Simulation summary

Within LAK, rock-salt TiN (space group Fm-3m) (remark: not checked against measurements) is found to have a ballistic-limit conductance per cross-sectional area, current crossing the (001) plane of 1.13 ×10¹⁵ S/m², a ballistic-limit conductance per cross-sectional area, current crossing the (110) plane of 1.26 ×10¹⁵ S/m², a ballistic-limit conductance per cross-sectional area, current crossing the (111) plane of 1.32 ×10¹⁵ S/m² and a ballistic conductance per area, mean over all planes of 1.25 ×10¹⁵ S/m².
Within PBE0-D3(BJ)//ωB97X-D3(BJ), the gas-phase dissociation ZnHPh → ZnPh + H (remark: not checked against measurements) is found to have a bond strength (BDE, 0 K) of 3.22 eV.
the dissociation of SiIN(C(CH3)(NCH3))(CH3)* into SiN(C(CH3)(NCH3))(CH3)* and I* on Ni-terminated δ-Ni2Si(100) (cell axes b < a < c) was studied in optB88-vdW//rev-vdW-DF2 (remark: not checked against measurements; an adsorbate has partly split; the surface itself rearranges), where its reaction energy with each species adsorbed separately equals -0.54 eV.
a perovskite cell of 4 SrTiO3 units with co-substitution of 1 Sr by La and 1 Ti by Al (lowest-energy site configuration examined, film of (110) orientation biaxially strained to 0%, P1 space group, pseudocubic axes with b ≥ a, single domain at 0 K with the lattice held fixed) was studied in r²SCAN+rVV10 with PBEsol's Born charges and ε∞ (remark: this method missed its lab check; a very soft mode makes the permittivity uncertain normal to the film; for one orientation of the dopants; the cell is polar, so this may be a frozen ferroelectric's response; its symmetry isn't settled; omits the quantum motion that keeps real SrTiO3 non-polar), where its static relative permittivity εr (lowest principal value) equals 53.6, its median eigenvalue of the static permittivity tensor εs equals 98.9 and its static dielectric constant εs (largest principal component) equals 259.
Within scalar-relativistic ωB97M-V, an isolated pair of neutral Be and B atoms (lowest electronic state found, head-on collision, by centre-of-mass energy) (remark: not checked against measurements) is found to have a r_min(E = 1000 eV) of 0.1446 Å and a r_min(E = 3000 eV) of 0.0666 Å.
wurtzite AlN alloyed with Zn and Ti at 25% and 25% of the cation sites, respectively (fully relaxed, single Al24Zn12Ti12N48 SQS) was studied in DFT-r2SCAN, where its static relative permittivity εr normal to c at constant strain equals 10.92 and its c-axis static dielectric constant, strain-clamped equals 13.25.
Within DFT-r2SCAN, polar orthorhombic (Pca21) Hf0.5Zr0.5O2 with Gd on 6.25% of the cation sites and compensating vacancies on 1.56% of the O sites ((111) film, 0% biaxial strain, one Hf15Zr15Gd2O63 SQS, lowest-barrier unconstrained switching path found, 32 f.u.) (remark: not checked against measurements) is found to have a polarisation switching barrier of 39.9 meV per formula unit.
polar orthorhombic (Pca21) Hf0.5Zr0.5O2 with V on 6.25% of the cation sites and N on 3.12% of the anion sites (stress-free, one quasi-random Hf15Zr15V2O62N2 cell, single domain, axis 1 the long one and 3 along the polarization as counted from fluorite) was studied in DFT-HSE06 (remark: not checked against measurements; functionals disagree widely), where its e33 equals -1.48 C/m2.
gaseous Al(OiPr) (name: isopropoxoaluminium) was studied in CCSD(T)//ωB97X-D3(BJ) (remark: not checked against measurements), where its vertical ionisation energy (VIE) equals 8.72 eV and its adiabatic IE equals 8.58 eV.
Within HSE06 on r²SCAN geometries, an In atom (bonded to 5 O; 3.16 Å from the defect) at an O vacancy (charge 0; the missing O was bonded to 2 In and 2 Zn; nearest metals Zn at 1.7 Å, In at 2.0 Å, In at 2.1 Å, Zn at 2.4 Å and In at 3.2 Å) in amorphous 1:1:2 indium-gallium-zinc oxide (remark: such values missed their lab check, which had only other elements; a learned potential made the glass) is found to have a ¹¹⁵In NQCC (C_Q) of -124 MHz.
An unsupported 3.07-nm-thick nanosheet with (111) faces, made of cubic cobalt disilicide (space group Fm-3m, no. 225) (atomic layers: 30, termination: Si on Co (both surfaces), as-cut outer layer spacing: 0.77 Å, adsorbate: N (ordered, top surface), coverage: 8.2 atoms/nm², temperature: 300 K, current direction: [10-1]) was studied in DFT-r2SCAN (remark: not checked against measurements; the adsorbed layer is unstable against desorbing as molecules), where its width-normalized ballistic conductance equals 27.7 G₀/nm, its specific ballistic conductance Gb/A equals 0.700 ×10¹⁵ S/m², its area-normalized ballistic conductance relative to bulk equals 0.876, its CRTA conductivity divided by the bulk value at identical τ equals 0.680 and its ballistic conductance relative to the clean film along the same crystal direction equals 0.924.
Within r²SCAN+rVV10 on rev-vdW-DF2 geometries, an ordered monolayer of the sulfonic acid C12H26O3S (R-SO3H → RSO3* + H*, R = dodecyl, H* on a surface anion) on bare α-Al2O3(0001) slab (remark: not checked against measurements; a small difference, which magnifies errors) is found to have a reaction energy per additional molecule as coverage goes from 2.56 to 3.41 nm⁻² (negative if favourable) of -4.4 eV and a reaction energy per additional molecule as coverage goes from 3.41 to 5.11 nm⁻² (negative if favourable) of -2.6 eV.